Task: estimate the r2SCAN+rVV10 result for the (010) surface of monoclinic In23MoAs8Te24 (space group No. 8).
Answer: surface energy 0.49 J/m²

Task: estimate the r2SCAN meta-GGA result for the (112) surface of HP3-silicon(IV) sulfide.
Answer: surface energy 0.66 J/m²

Q: What does r2SCAN meta-GGA give for the (110) surface of tetragonal MnGe2O6 (space group No. 136)?
A: The surface energy is 1.14 J/m².

Task: estimate the r2SCAN meta-GGA result for the (210) surface of orthorhombic Zr5Pt2In4 (space group No. 62).
Answer: surface energy 1.54 J/m²

Q: What does r2SCAN meta-GGA give for the (103) surface of orthorhombic KLiSiAs2 (space group No. 70)?
A: The surface energy is 0.34 J/m².

Task: estimate the r2SCAN+rVV10 result for the (210) surface of orthorhombic Cs2PdTe2 (space group No. 59).
Answer: surface energy 0.38 J/m²

Q: What does r2SCAN+rVV10 give for the (010) surface of monoclinic NaB3C2N2 (space group No. 6) (remark: may be polar)?
A: The surface energy is 0.46 J/m².

Task: estimate the r2SCAN meta-GGA result for the (100) surface of orthorhombic lanthanum orthotantalate (LaTaO4) (space group No. 33).
Answer: surface energy 0.82 J/m²

Q: What does r2SCAN meta-GGA give for the (011) surface of orthorhombic CuZn2GaTe4 (space group No. 17)?
A: The surface energy is 0.34 J/m².

Task: estimate the r2SCAN meta-GGA result for the (111) surface of orthorhombic PbCd5O4(BO3)2 (space group No. 62).
Answer: surface energy 0.99 J/m²

Q: What does r2SCAN+rVV10 give for the (100) surface of tetragonal LiCuZnSnS4 (space group No. 82)?
A: The surface energy is 0.93 J/m².

Task: estimate the r2SCAN meta-GGA result for the (001) surface of tetragonal Sc15Zr21B4C36 (space group No. 99).
Answer: surface energy 1.64 J/m²

Q: What does r2SCAN meta-GGA give for the (001) surface of tetragonal Ta5C4 (space group No. 139)?
A: The surface energy is 1.50 J/m².

Q: What does r2SCAN+rVV10 give for the (010) surface of CuInHfSe3 (space group Cmcm)?
A: The surface energy is 0.29 J/m².

Q: What does r2SCAN meta-GGA give for the (010) surface of monoclinic Na3Cd2SbO6 (space group No. 12)?
A: The surface energy is 0.97 J/m².

Task: estimate the r2SCAN meta-GGA result for the (103) surface of Os2IrP6 (space group Pnnm).
Answer: surface energy 1.12 J/m²